Computed values

| formula | space group | case | theory | remark | result |
|---|---|---|---|---|---|
| Fe1 O6 Sc2 Sn1 | P1 | - | r²SCAN+U | - | mean phonon frequency (Fe) 192 cm-1; mean phonon frequency (Sc) 280 cm-1; mean phonon frequency (Sn) 207 cm-1; mean phonon frequency (O) 429 cm-1 |
| Bi2MnRuO8 | Cmmm | at 300 K | r²SCAN+U | - | median free path (heat carriers) 28 nm; median speed (heat carriers) 3.0 km/s; median lifetime (heat carriers) 9.4 ps |
| In3 S6 Y1 | P2₁/m | mobile electrons | r²SCAN + spin-orbit coupling | - | Seebeck coefficient at 600 K (doping 1e+18 per cm³) -465 μV/K; Seebeck coefficient at 600 K (doping 1e+19 per cm³) -280 μV/K; Seebeck coefficient at 600 K (doping 1e+20 per cm³) -139 μV/K; Seebeck coefficient at 600 K (doping 1e+21 per cm³) -49 μV/K |
| GaAl7O12 | R-3 | electrons | HSE06 + spin-orbit coupling | - | highest power factor over relaxation time (300 K) 2.6 ×10¹⁰ W/(m K² s); highest power factor over relaxation time (600 K) 7.3 ×10¹⁰ W/(m K² s); highest power factor over relaxation time (900 K) 13 ×10¹⁰ W/(m K² s) |
| AuInO2 | R-3m | electrons | r²SCAN + spin-orbit coupling | The undoped crystal's own electrons and holes change the coefficient by 10 μV/K or more up to 10¹⁸ per cm³ at 300 K, up to 10¹⁹ at 600 K and up to 10²⁰ at 900 K, and the second set's often at heavier doping and lower temperature too. Those values, of which some even have their sign reversed, hang on the gap, and on giving electrons and holes the same relaxation time. r2SCAN usually makes a gap too narrow. HSE06 gives these bands a gap of 0.95 eV | highest power factor over relaxation time (300 K) 2.8 ×10¹⁰ W/(m K² s); highest power factor over relaxation time (600 K) 7.3 ×10¹⁰ W/(m K² s); highest power factor over relaxation time (900 K) 13 ×10¹⁰ W/(m K² s) |
| Cd2 Se3 Zn1 | Imm2 | - | r²SCAN + spin-orbit coupling | - | undoped Seebeck coefficient (a, 600 K) -656 μV/K; undoped Seebeck coefficient (a, 900 K) -435 μV/K; undoped Seebeck coefficient (b, 600 K) -778 μV/K; undoped Seebeck coefficient (b, 900 K) -505 μV/K; undoped Seebeck coefficient (c, 600 K) -730 μV/K; undoped Seebeck coefficient (c, 900 K) -474 μV/K |
| Ag1 Ge1 O5 Sb1 | C2/c | - | r2SCAN meta-GGA | - | highest phonon frequency 876 cm-1; mean phonon frequency 365 cm-1; Debye temperature of the mean phonon frequency 701 K; widest phonon gap 135 cm-1; zero point energy 67.9 meV/atom; isochoric specific heat at 298 K 0.393 J/(g K) |
| NaFeAs (sodium iron arsenide) | P4/nmm | at T = 300 K | r2SCAN meta-GGA | - | lattice thermal conductivity 5.1 W/(m K); isotopically pure lattice thermal conductivity 5.1 W/(m K); lattice thermal conductivity in 100 nm grains 3.7 W/(m K); lattice thermal diffusivity 2.4 mm²/s; isochoric heat capacity 2.07 MJ/(m³ K); heat capacity weighted anharmonic linewidth percent of frequency 1.1 |
| ordered MgTe₀.₅Se₀.₅ | I4̄2d | - | r²SCAN+rVV10 and r²SCAN | - | electron Frohlich coupling 0.602; electron polaron binding 24 meV; electron polaron mass 0.22 m_e; hole Frohlich coupling 1.47; hole polaron binding 59 meV; mean longitudinal polar phonon 39 meV |
| CaLaPtZn | Amm2 | - | PBEsol + spin-orbit coupling | - | resistivity at 300 K 48.0 μΩ cm |
| ZnC₂S₂O₆F₆ (Zn(OTf)2) | R3̄ | - | r²SCAN+rVV10 | - | energy above hull 127 meV/atom; cohesive energy 4.29 eV/atom; density 2.88 g/cm³ |
| Ir1 Se1 Si1 | P2₁/c | at T = 600 K | r2SCAN meta-GGA | - | lattice thermal conductivity (a) 10 W/(m K); lattice thermal conductivity (b) 13 W/(m K); lattice thermal conductivity (c) 12 W/(m K) |